DFT (PBE) run on Fe2PtNi (Pmmm) finished: lowest ω_opt(Γ) (< 0 if imaginary) = 115.7 cm-1
DFT (PBE) run on yttrium orthoaluminate (YAlO3) (R32, #155) finished: E_f = -3.11 eV per atom; vs experimental value: YAlO3 (perovskite, Pnma): formation enthalpy = -1813.4 kJ/mol (298 K)